ScInGaN3 (P3m1) by WC → CBM effective mass 0.37 mₑ
ordered Si0.5Ge0.5O2 (P21), +1.5% biaxial strain in the (001) plane by GGA-PBE → CBM effective mass 0.56 mₑ
In4YAl3N8 (Cm) by GGA-PBE → CBM effective mass 0.15 mₑ
bronze-phase TiO2, +0.75% uniaxial strain along [010] by GFN1-xTB (tight binding) (remark: doubtful) → CBM effective mass 2.48 mₑ [observed: unstrained TiO2 (anatase, I41/amd): electron mass = 1 m_e (single crystal)]
AlGaO3 (R-3), -3% biaxial strain in the (0001) plane by GGA-PBEsol → CBM effective mass 0.34 mₑ
Li2NbBiO6 (R3) by GGA-PBEsol → CBM effective mass 0.62 mₑ
NaCrO2 (C2/m) by mBJ (remark: doubtful) → CBM effective mass 1.94 mₑ
Pb3SnTi2O9 (Cmmm), at 1.5 GPa by r²SCAN (remark: doubtful) → CBM effective mass 1.30 mₑ